Q: What does r2SCAN meta-GGA give for Ba2Ta2O7 (#74)?
A: The distance from Ta to its farthest first-shell neighbor is 2.037 angstrom.

Q: What does r2SCAN meta-GGA give for Ta3CN2 (#12) (-0.5% [100] uniaxial strain)?
A: The distance from Ta to its farthest first-shell neighbor is 2.364 angstrom and the avg. transverse strain εT is 0.136 %.

Q: What does DFT (PBE) give for ScTaMo2 (P2/m) (-1% biaxial strain in the (001) plane)?
A: The distance from Ta to its farthest first-shell neighbor is 3.313 angstrom and the strain along the (001) plane normal is 1.113 %.

Task: estimate the DFT (PBE) result for TaNBr (#65).
Answer: distance from Ta to its farthest first-shell neighbor 2.091 angstrom

Task: estimate the r²SCAN+D3(BJ) result for TaNbMo2S8 (#6) (-2.4% [010] uniaxial strain).
Answer: distance from Ta to its farthest first-shell neighbor 2.464 angstrom and avg. transverse strain εT 0.428 %

Task: estimate the DFT (PBEsol) result for TiTaSiGe (#47) (under biaxial strain of +0.75% in the (001) plane).
Answer: distance from Ta to its farthest first-shell neighbor 2.947 angstrom and strain along the (001) plane normal -0.704 %

Q: What does DFT (PBEsol) give for Al2TaNbO8 (#8) (-4.5% [010] uniaxial strain)?
A: The distance from Ta to its farthest first-shell neighbor is 2.277 angstrom and the avg. transverse strain εT is 1.326 %.

Task: estimate the DFT (PBE) result for HfTaSi (#38) (-1.5% [010] uniaxial strain).
Answer: distance from Ta to its farthest first-shell neighbor 2.984 angstrom and avg. transverse strain εT 0.562 %